Co₂Sc₄Li (R3̄m)
functional: HSE
remark: doubtful: it relaxed to a cell whose proportions differ from the given one's by over 8%; without LO-TO splitting
maximum zone-center phonon frequency (no LO-TO splitting): 445 cm⁻¹

Ta₆ZrC₇ (C2/m)
functional: PET-MAD-S 1.6 (machine-learned potential)
remark: without LO-TO splitting
maximum zone-center phonon frequency (no LO-TO splitting): 637 cm⁻¹

Cu₂AgPt₂ (I4mm)
functional: PET-OMat-S (machine-learned potential)
remark: without LO-TO splitting
maximum zone-center phonon frequency (no LO-TO splitting): 224 cm⁻¹

dicesium uranyl tetrabromide (C2/m)
functional: BEEF-vdW
remark: without LO-TO splitting
maximum zone-center phonon frequency (no LO-TO splitting): 900 cm⁻¹

V₂Ti₂C₃N (R3̄m)
functional: MACE-MPA-0 (machine-learned potential)
remark: without LO-TO splitting
maximum zone-center phonon frequency (no LO-TO splitting): 686 cm⁻¹

GaAu₂RhSc₄ (R3̄m)
functional: MACE-MPA-0 (machine-learned potential)
remark: without LO-TO splitting
maximum zone-center phonon frequency (no LO-TO splitting): 202 cm⁻¹

La2TbAg (I4/mmm)
functional: MACE-MPA-0 (machine-learned potential)
remark: without LO-TO splitting
maximum zone-center phonon frequency (no LO-TO splitting): 94 cm⁻¹

CaBa₂B₂O₆ (R3̄m)
functional: WC
remark: without LO-TO splitting
maximum zone-center phonon frequency (no LO-TO splitting): 1216 cm⁻¹

Mg2Cu (Fm-3m), on the lattice of Mg2Ni
functional: LDA
remark: without LO-TO splitting
maximum zone-center phonon frequency (no LO-TO splitting): 276 cm⁻¹

Cs2PtTeO6 (P-3m1)
functional: PET-OMAD-S (machine-learned potential)
remark: without LO-TO splitting
maximum zone-center phonon frequency (no LO-TO splitting): 683 cm⁻¹

ordered K₀.₂₅Cs₀.₇₅I (Cmmm)
functional: SevenNet-0 (machine-learned potential)
remark: without LO-TO splitting
maximum zone-center phonon frequency (no LO-TO splitting): 80 cm⁻¹

BiIn₂Se (R3̄m)
functional: GGA-PBEsol
remark: without LO-TO splitting
maximum zone-center phonon frequency (no LO-TO splitting): 117 cm⁻¹